Calculated properties

IrLiO8S2 [C2/m]; r2SCAN; quadrupole coupling size (Ir) 104 MHz; highest NQR line (Ir) 57.8 MHz
CaIrMg3 [P2_1/m]; r2SCAN; quadrupole coupling size (Ir) 293 MHz; highest NQR line (Ir) 150 MHz
AuBa2In4Pt3 [P-4m2]; r2SCAN; quadrupole coupling size (Au) 310 MHz; highest NQR line (Au) 155 MHz
Au2CoIrLa6 [P2_1/c]; r2SCAN; quadrupole coupling size (Ir) 229 MHz; highest NQR line (Ir) 123 MHz; field gradient Vzz (Au) -11.1 ×10²¹ V/m²; field gradient's asymmetry (Au) 0.74; quadrupole coupling size (Au) 146 MHz; highest NQR line (Au) 79.7 MHz
Hg2Li2O6Te [C2/m]; r2SCAN; quadrupole coupling size (Hg) 583 MHz; highest NQR line (Hg) 293 MHz
AuBiMg2 [P4/mmm]; r2SCAN; quadrupole coupling size (Au) 150 MHz; highest NQR line (Au) 74.9 MHz
Al2AuRu [P4/mmm]; r2SCAN; quadrupole coupling size (Au) 287 MHz; highest NQR line (Au) 144 MHz
GaIrV2 [Immm]; r2SCAN; quadrupole coupling size (Ir) 634 MHz; highest NQR line (Ir) 325 MHz
BaAu2SnSe4 [I222]; r²SCAN+rVV10; quadrupole coupling size (Au) 531 MHz; highest NQR line (Au) 266 MHz
PdCrIrO6 [P-31c]; r2SCAN; quadrupole coupling size (Ir) 189 MHz; highest NQR line (Ir) 94.7 MHz
AuCu3La2Sn4 [P-4m2]; r2SCAN; quadrupole coupling size (Au) 97.7 MHz; highest NQR line (Au) 48.8 MHz
AuMnTe4 [P2/m]; r²SCAN+rVV10; quadrupole coupling size (Au) 319 MHz; highest NQR line (Au) 163 MHz
AuFe2Rh [I4/mmm]; r2SCAN; quadrupole coupling size (Au) 177 MHz; highest NQR line (Au) 88.4 MHz
AuIrMg2 [I4/mmm]; r2SCAN; quadrupole coupling size (Ir) 348 MHz; highest NQR line (Ir) 174 MHz; field gradient Vzz (Au) 23.0 ×10²¹ V/m²; field gradient's asymmetry (Au) 0.00; quadrupole coupling size (Au) 304 MHz; highest NQR line (Au) 152 MHz
Ga2Hf2Ir [P4/mnc]; r2SCAN; quadrupole coupling size (Ir) 105 MHz; highest NQR line (Ir) 52.4 MHz
Ir4MgSn6 [I-42m]; r2SCAN; quadrupole coupling size (Ir) 81.9 MHz; highest NQR line (Ir) 42.2 MHz
CrIr2Ni8 [C2/m]; r2SCAN; quadrupole coupling size (Ir) 32.3 MHz; highest NQR line (Ir) 16.3 MHz
SrAu [Pnma]; r2SCAN; quadrupole coupling size (Au) 168 MHz; highest NQR line (Au) 89.9 MHz
Au4Cu4Ge [I4/mmm]; r2SCAN; quadrupole coupling size (Au) 74.8 MHz; highest NQR line (Au) 37.4 MHz; field gradient Vzz (Ge) 0.11 ×10²¹ V/m²; quadrupole coupling size (Ge) 0.506 MHz; highest NQR line (Ge) 0.084 MHz
Bi2Cs4Hg2Zn [C2/m]; r²SCAN+rVV10; quadrupole coupling size (Hg) 358 MHz; highest NQR line (Hg) 179 MHz
Au2CLa6Pd [P2_1/c]; r2SCAN; quadrupole coupling size (Au) 209 MHz; highest NQR line (Au) 119 MHz
AuLa6N [R-3]; r2SCAN; quadrupole coupling size (Au) 148 MHz; highest NQR line (Au) 74.1 MHz; field gradient Vzz (N) 0.20 ×10²¹ V/m²; quadrupole coupling size (N) 0.097 MHz; highest NQR line (N) 0.073 MHz
CaAuZnSi2 [I-4m2]; r2SCAN; quadrupole coupling size (Au) 165 MHz; highest NQR line (Au) 82.4 MHz
RbHg2BSe4 [I222]; r²SCAN+rVV10; quadrupole coupling size (Hg) 533 MHz; highest NQR line (Hg) 267 MHz; field gradient's asymmetry (B) 0.28
ordered Mg0.5Hg0.5S [Pmc2_1]; r2SCAN; quadrupole coupling size (Hg) 25.3 MHz; highest NQR line (Hg) 12.7 MHz
CaHfIr2Nb [I-4m2]; r2SCAN; quadrupole coupling size (Hf) 2225 MHz; highest NQR line (Hf) 477 MHz
Al2IrNi2PdTi2 [P-4m2]; r2SCAN; quadrupole coupling size (Ir) 17.7 MHz; highest NQR line (Ir) 8.98 MHz
AuCu2Si [Pnma]; r2SCAN; quadrupole coupling size (Au) 202 MHz; highest NQR line (Au) 107 MHz
AgAuPdSc [I-4m2]; r2SCAN; quadrupole coupling size (Au) 37.8 MHz; highest NQR line (Au) 18.9 MHz
RbHgRhCl6 [P312]; r²SCAN+rVV10; quadrupole coupling size (Hg) 82.1 MHz; highest NQR line (Hg) 41.0 MHz
Au6MnZn12 [R-3]; r2SCAN; quadrupole coupling size (Au) 196 MHz; highest NQR line (Au) 103 MHz
Al3CuIr2Sc3 [P-62m]; r2SCAN; quadrupole coupling size (Ir) 585 MHz; highest NQR line (Ir) 293 MHz